Calculated properties

PBEsol on HSE06 geometries run on m-zirconium dioxide, nitrogen–gallium complex (N(O)–Ga(Zr)), charge +1, spin 1/2, on the O site with 3 Zr at a mean 2.09 Å, about C1 symmetry, nucleus: Ga with 4 O at 1.85 to 2.17 Å and 1 N at 1.93 Å, part of the defect, 1.93 Å from the atom with the most spin (remark: this charge is never the stable one; the isotropic part lacks core polarization) finished: Fermi contact term for ⁶⁹Ga = -107 MHz, axial hyperfine coupling constant b of ⁶⁹Ga (with A∥ = a + 2b) = 2.10 MHz
DFT-LDA run on 6-layer stack of BN in Ab Bc Ab Bc Ca Bc stacking, sites labeled bottom to top, uppercase for anions and lowercase for cations (remark: not checked against measurements) finished: lattice const. (fixed to the 1L value) = 2.489 Å, electrostatic potential difference (vacuum above minus vacuum below) = 147.4 mV, out-of-plane 2D polarisation (positive upwards) = 1.305 pC/m